At the PBEsol level, MgPb5Se3Te3 in P3m1 shows a directional harmonic mean hole mass ⟨1/mh*⟩⁻¹ of 0.528 m₀.
At the LDA level, AlCl3 in C2/m (+2.4% biaxial strain in the (001) plane) shows a directional harmonic mean hole mass ⟨1/mh*⟩⁻¹ of 1.604 m₀.
At the r2SCAN level, Y3In4N7 (yttrium indium nitride) in C2/m (remark: doubtful) shows a directional harmonic mean hole mass ⟨1/mh*⟩⁻¹ of 0.618 m₀.
According to GLLB-SC, SiPCl in P1 (+1.6% uniaxial strain along [001], other dimensions held) has a directional harmonic mean hole mass ⟨1/mh*⟩⁻¹ of 0.528 m₀.
At the PBEsol level, ordered AlP0.8As0.2 in Imm2 ([100] axis strained by -3%, remaining dimensions unchanged) shows a directional harmonic mean hole mass ⟨1/mh*⟩⁻¹ of 0.418 m₀, an energy relative to the unstrained structure of 9.479 meV per atom and a uniaxial tensile stress (negative in compression) of -4.858 GPa.
According to r2SCAN, YTaS4 (yttrium tantalum sulfide) in C2/c has a directional harmonic mean hole mass ⟨1/mh*⟩⁻¹ of 0.433 m₀.
Measurements on unstrained ZnSe (phase not stated) find a hole mass of 0.6 m_e (300 K, zincblende and wurtzite not distinguished). According to LDA, wurtzite zinc monoselenide (biaxially strained by -0.75% in the (0001) plane) has a directional harmonic mean hole mass ⟨1/mh*⟩⁻¹ of 0.235 m₀.
According to PBEsol, Pb2HfTiS6 in Pmm2 (at 2 GPa) has a directional harmonic mean hole mass ⟨1/mh*⟩⁻¹ of 0.626 m₀.
At the LDA level, ScInAlN3 (scandium indium aluminum nitride) in P3m1 shows a directional harmonic mean hole mass ⟨1/mh*⟩⁻¹ of 0.680 m₀.
According to PBEsol, Pb2HfSnO6 in I4mm (at 2 GPa) has a directional harmonic mean hole mass ⟨1/mh*⟩⁻¹ of 0.638 m₀.
According to WC, a free-standing 2D crystal of GaTe (gallium monotelluride) (biaxially strained in plane by +0.75%) has a directional harmonic mean hole mass ⟨1/mh*⟩⁻¹ of 1.660 m₀.
At the PBE level, ordered Ge0.5Sn0.5O2 in F-43m (remark: doubtful) shows a directional harmonic mean hole mass ⟨1/mh*⟩⁻¹ of 2.658 m₀.
At the revPBE level, cubic perovskite barium zirconium oxide (-1.2% uniaxial deformation along [111]) shows a directional harmonic mean hole mass ⟨1/mh*⟩⁻¹ of 1.268 m₀, an energy relative to the unstrained structure of 1.465 meV per atom and a uniaxial tensile stress (negative in compression) of -2.580 GPa.
At the r2SCAN level, Si3Ge3N8 in R3 (remark: doubtful) shows a directional harmonic mean hole mass ⟨1/mh*⟩⁻¹ of 1.510 m₀.
According to LDA, MgBi2HfO6 (magnesium bismuth hafnium oxide) in R3 (remark: doubtful) has a directional harmonic mean hole mass ⟨1/mh*⟩⁻¹ of 2.262 m₀.
According to PBEsol, o-hafnium(IV) oxide in Pca2_1 (+2% uniaxial deformation along [100]) has a directional harmonic mean hole mass ⟨1/mh*⟩⁻¹ of 2.071 m₀, an energy relative to the unstrained structure of 4.313 meV per atom and a uniaxial tensile stress (negative in compression) of 6.219 GPa.
According to PBE, WSO6 in P4mm (remark: doubtful) has a directional harmonic mean hole mass ⟨1/mh*⟩⁻¹ of 1.454 m₀.
At the mBJ level, ordered Ga0.75Al0.25Sb in Pmm2 (+0.75% uniaxial deformation along [010]) shows a directional harmonic mean hole mass ⟨1/mh*⟩⁻¹ of 0.160 m₀.
At the PBEsol level, Zn2GeSiN4 in Pc (+3% biaxial strain in the (010) plane, other dimensions held) (remark: doubtful) shows a directional harmonic mean hole mass ⟨1/mh*⟩⁻¹ of 0.636 m₀ and an energy relative to the unstrained structure of 26.29 meV per atom.
At the PBEsol level, LiBS2 (lithium metathioborate) in R3m shows a directional harmonic mean hole mass ⟨1/mh*⟩⁻¹ of 0.771 m₀.
According to PBE+D3(BJ), a free-standing 2D crystal of ordered GaSe0.5S0.5 (remark: doubtful) has a directional harmonic mean hole mass ⟨1/mh*⟩⁻¹ of 3.306 m₀.
According to PBE+D3(BJ), In3GaTe2Se2 in P3m1 (-2.4% biaxial strain in the (0001) plane) (remark: doubtful: the gap is so narrow that the bands may be inverted) has a directional harmonic mean hole mass ⟨1/mh*⟩⁻¹ of 0.208 m₀.
At the PBE+D3(BJ) level, SiO2 (silicon(IV) oxide) in Fd-3m ([001] axis strained by +3.6%, remaining dimensions unchanged) (remark: doubtful) shows a directional harmonic mean hole mass ⟨1/mh*⟩⁻¹ of 1.438 m₀.
Measurements on unstrained TiO2 (anatase, I41/amd) find a hole mass of 0.8 m_e (298 K). According to revPBE, baddeleyite-type titanium(IV) oxide (biaxially strained by -1% in the (010) plane) has a directional harmonic mean hole mass ⟨1/mh*⟩⁻¹ of 1.315 m₀.